First-principles data

Formula; Space group; System; Theory; Result; experimental value
MoIr₂; P6/mmm; at the lattice parameters of MoNi₂; HSE; calculated bandgap energy 0.0 eV; -
AlSb; Cm; -; r²SCAN; calculated bandgap energy 0.0 eV; AlSb (phase not stated): band gap = 1.6 eV (indirect, conduction minimum at X)
Pb₃Au₂Zn₂P₄; P3̄m1; [112̄0]–[0001] shear strain: +3.6%; r²SCAN; "density of states within about 0.4 eV of the Fermi energy 0.178 states/eV per atom; ΔE vs. the undeformed cell 2.691 meV atom⁻¹; shear stress σ_s 1.083 GPa"; -
FePd₄Au; Pmmm; moments alternating up-down-up-down; GGA-PBEsol; calculated bandgap energy 0.0 eV; -